DFT results

W2S3Te [P3m1], -2.4% uniaxial strain along [1-100] by PBE+D3(BJ) (remark: doubtful) -> electron effective mass 0.51 m_0
Pb2SO5 [C2/m] by PBEsol (remark: doubtful) -> harmonic mean of the directional hole effective masses 1.748 m_0
ZrNbN2 [Amm2] by r2SCAN -> mean atomic volume 11.3 Å3/atom
GeSiO4 [I4_1md], -0.5% uniaxial strain along [110] by revPBE+D3(BJ) -> harmonic mean of the directional hole effective masses 1.338 m_0